Simulation summary

According to r2SCAN meta-GGA, tetragonal Rh2Zn2Ge (P4/mbm) has a Rh–Ge nearest-neighbor distance of 2.36 Å and a Zn–Zn nearest-neighbor distance of 2.60 Å.
At the r2SCAN meta-GGA level, Ba3AgAu2 (Cmmm) shows a Ba–Au nearest-neighbor distance of 3.42 Å and a Ba–Ag nearest-neighbor distance of 3.47 Å.
According to r2SCAN meta-GGA, VMoAs4 (Cm) has an As–As nearest-neighbor distance of 2.44 Å, a V–As nearest-neighbor distance of 2.53 Å and a Mo–As nearest-neighbor distance of 2.58 Å.
At the r2SCAN meta-GGA level, tetragonal BaScIn2 (P4/mmm) shows an In–In nearest-neighbor distance of 3.11 Å, a Sc–In nearest-neighbor distance of 3.11 Å and a Ba–In nearest-neighbor distance of 3.66 Å.
According to r2SCAN meta-GGA, SrSiO3 (Pna21) has a Si–O nearest-neighbor distance of 1.60 Å and a Sr–O nearest-neighbor distance of 2.39 Å.
At the r2SCAN meta-GGA level, tetragonal Fe2RhSi (P4mm) shows a Fe–Fe nearest-neighbor distance of 2.43 Å, a Fe–Si nearest-neighbor distance of 2.43 Å and a Rh–Si nearest-neighbor distance of 2.49 Å.
At the r2SCAN meta-GGA level, K2Ge(IO3)6 (R-3) shows an I–O nearest-neighbor distance of 1.81 Å, a Ge–O nearest-neighbor distance of 1.90 Å and a K–O nearest-neighbor distance of 2.76 Å.
According to r²SCAN+rVV10, triclinic (CNS3Br)(AsF6) (P-1) has a C–N nearest-neighbor distance of 1.28 Å, a N–S nearest-neighbor distance of 1.61 Å, an As–F nearest-neighbor distance of 1.73 Å, a C–S nearest-neighbor distance of 1.75 Å, a C–Br nearest-neighbor distance of 1.85 Å and a S–S nearest-neighbor distance of 2.04 Å.